DFT results

Task: estimate the HSE06 result for Ti4Pd4Zn in I4/mmm.
Answer: calculated electronic band gap 0.00 eV

Task: estimate the r2SCAN+rVV10 result for neutral antisite platinum on the palladium sublattice (Pt_Pd) (site 1 of 2) in Pd6PtCr in P4/mmm (32 atoms/cell).
Answer: average DOS within approximately ±0.4 eV of the Fermi level 1.238 states/eV per atom, spin polarisation in the vicinity of the Fermi level 39.79 % and maximum atom-resolved spin moment 3.419 μB

Q: What does PBEsol give for a (11-20) film of CsReCl6 (about 14 Å thick (on the ordered crystal's own axes), with I for the outermost Cl)?
A: The magnetization M is 0.25 Bohr magnetons per atom.

Task: estimate the HSE06 result for the (11-20) face of Zn2Hg2SeTe3 in P3m1 (thickness t = 8.7 Å).
Answer: calculated electronic band gap 1.86 eV

Q: What does PBEsol give for a neutral vacant manganese site (Va_Mn) (next to 12 Mn) in FeMn7 in Fm-3m (32-atom supercell, Fe-rich conditions)?
A: The formation enthalpy is 2.52 eV.

Task: estimate the HLE17 result for HfZrMo4O16 in C2.
Answer: conduction-band effective mass 1.81 m₀

Q: What does HSE06 give for a tungsten-on-scandium substitution (W_Sc) (6-fold site) in IrSc2 in Fd-3m (on 1 of 16 sublattice sites)?
A: The substitution energy E_sub is 0.86 eV.

Task: estimate the LDA result for a chlorine-on-sulfur substitution (Cl_S) (site 4 of 4) in SnPb6S7 in Immm (on 1 of 14 sublattice sites).
Answer: calculated energy of the lowest unoccupied state relative to the highest occupied state 0.000 eV

Task: estimate the r2SCAN result for an arsenic-on-bismuth substitution (As_Bi) (site 1 of 2) in Bi2Mg2NaK in P4mm (on 1 of 8 sublattice sites).
Answer: substitution energy E_sub -0.53 eV

Task: estimate the r2SCAN result for a gallium-on-nickel substitution (Ga_Ni) (site 3 of 3) in Ni3PdPt2 in C2 (on 1 of 18 sublattice sites).
Answer: substitution energy E_sub -0.96 eV

Q: What does HISS give for the (001) surface of Ca2PN3 in Cmce (16.8 Å film)?
A: The calculated Eg (direct) is 3.966 eV.

Q: What does GAM give for a neutral Hf vacancy in Hf3Ni4Si2 in P31m (27-atom cell, from the pure elements)?
A: The formation enthalpy is 5.13 eV.